Simulation summary

When the P6₃mc phase of InN with 2.78% of its indium atoms replaced by carbon (8.9×10²⁰ cm⁻³) (dopants neutral and periodically arranged, cell fixed at undoped r2SCAN, Wyckoff site symmetry m, no SOC) is calculated with DFT (r2SCAN) (remark: not checked against measurements), the band velocity relative to the undoped band's (corrected for the array's band folding, at the Fermi surface) is 0.87, the spectral weight kept by the unfolded band (at the Fermi surface) is 77 %, the share of the band on C (at the Fermi surface) is 2.3 % and the share of the band on the replaced atom before doping (at the Fermi surface) is 1.1 %.
When GaSb (F-43m) with Zn on 1.56% of the Ga sites (2.7×10²⁰ cm⁻³) (periodic array of neutral dopants, at the undoped r2SCAN+rVV10 lattice, no spin-orbit coupling) is calculated with DFT (r2SCAN) (remark: not checked against measurements), the band velocity relative to the undoped band's (corrected for the array's band folding, at the Fermi surface) is 0.99, the spectral weight kept by the unfolded band (at the Fermi surface) is 98 %, the share of the band on Zn (at the Fermi surface) is 0.8 % and the share of the band on the replaced atom before doping (at the Fermi surface) is 0.4 %.